rhombohedral In2Ga3NAs4 (R3m), +3% (0001) biaxial strain; HSE06; computed electronic band gap: 0.0 eV
C15 YNi2, with the same lattice as CmNi2; LDA (VWN); average DOS within approximately ±0.2 eV of the Fermi level: 0.504 states/eV per atom; largest atomic spin magnetic moment: 0.000 μB
rhombohedral MgCdO2 (R3m); PBEsol; computed electronic band gap: 0.7 eV
trigonal SrNi2As2 (P-3m1); PBEsol; average DOS within approximately ±0.2 eV of the Fermi level: 0.601 states/eV per atom; unscreened plasma energy averaged over polarisation directions: 4.589 eV; basal-plane Drude plasma energy ħω_p: 4.980 eV; Drude ħω_p (c-axis component): 3.686 eV; directionally averaged resistivity–mean free path product: 12.61 10⁻¹⁶ Ω m²; ab-plane ρ × λ: 10.72 10⁻¹⁶ Ω m²
tetragonal magnesium acetylide (P42/mnm); LDA; volume: 12 A^3/atom
MgV2Rh3 (P4/mmm); r²SCAN+SOC; average DOS within approximately ±0.2 eV of the Fermi level: 0.747 states/eV per atom; largest atomic spin magnetic moment: 1.013 μB; maximum absolute m_orb over all atomic sites: 0.008 μB
monoclinic Sn2Ge3C (Cm); PET-OMAD-S (machine-learned potential); frequency of the lowest Γ-point optical mode (negative values denote imaginary frequencies): 61.37 1/cm
cubic ScNiAs (F-43m); PBEsol; single-crystal elastic constant C44: 78.48 GPa; isotropic Poisson ratio (VRH): 0.258; longitudinal sound velocity vl (polycrystalline): 6.079 km/s; polycrystalline transverse sound velocity: 3.471 km/s; elastic Debye temperature θD: 456.4 K
cubic Cd3Te2Cl2 (I213); PBE0-1/3+SOC; computed electronic band gap: 3.5 eV
monoclinic ZnPbSn2Te4 (P2/m); r²SCAN; average DOS within approximately ±0.2 eV of the Fermi level: 0.156 states/eV per atom
rhombohedral BaPdCuGa (R3m), -1.5% (0001) biaxial strain; rev-vdW-DF2; average DOS within approximately ±0.2 eV of the Fermi level: 0.616 states/eV per atom; mean Fermi speed: 5.243 10⁵ m/s; average in-plane stress (tensile positive): -2.083 GPa
trigonal TiSi5C6 (P3m1); r²SCAN; incompressibility: 214 GPa
orthorhombic zinc metagermanate (Amm2), +1% strain applied along the [010] axis; rigid-ion Morse (force field); volume: 14 A^3/atom
Mg2MnI6 (C2/m), on the lattice of Mg2CaI6; DSH; largest atomic spin magnetic moment: 4.824 μB
trigonal Ge3C (P3m1), (10-10)-plane biaxial strain: -2.4%, cell clamped out of plane; r²SCAN; computed electronic band gap: 0.0 eV
tetragonal Ni3Ga2In (P4/mmm); mBEEF; volume: 13 A^3/atom